Computed values

formula  case  method  remark  result
amorphous mixed oxide of indium, gallium and zinc in the atomic proportions 1:3:6  O atom (bonded to 1 In and 2 Ga; 3.25 Å from the defect) at an O vacancy (charge 0; the missing O was bonded to 1 In, 1 Ga and 2 Zn; nearest metals Zn at 1.6 Å, Zn at 1.7 Å, In at 2.2 Å, Ga at 2.4 Å and Zn at 2.8 Å)  r²SCAN  such values missed their lab check; a learned potential made the glass  quadrupole coupling C_Q of ¹⁷O 4.99 MHz; field-gradient asymmetry η 0.42
a-GaZnO (Ga:Zn = 1:1)  Ga atom (bonded to 4 O; 3.66 Å from the defect) at interstitial H (charge -1; as a hydroxyl; nearest metals Zn at 2.2 Å, Ga at 2.5 Å, Zn at 2.5 Å, Zn at 2.7 Å and Ga at 3.0 Å)  HSE06 on r²SCAN geometries  such values missed their lab check; a learned potential made the glass; metals trap two of the electrons  quadrupole coupling C_Q of ⁷¹Ga 17.6 MHz
reaction 13 Al(CH3CH(CH2)CH3)3(g) + 9/2 [Cu(Me-amd)]2(g) → Cu9Al4(s) + 9 Al(CH3CH(CH2)CH3)2(Me-amd)(g) + 21 CH3C(CH2)CH3(g) + 21/2 H2(g)  Me-amd: N,N'-dimethylacetamidinate  CCSD(T) with measured sublimation enthalpies and rev-vdW-DF2's formation energy of the solid  -  reaction enthalpy at 298 K -4.26 eV
bare Ge(100), with buckled dimers (p(2×2))  Cl atom (bonded to B; one of 2 alike) of intact adsorbed BCl3, coverage 0.78 per nm²  r²SCAN+rVV10  partly dissociated, with a bond stretched by over 18%; at best metastable, as a reacted form is lower  bond length Cl-B 1.79 Å; height above the adsorbate-free surface's top heavy atom 2.9 Å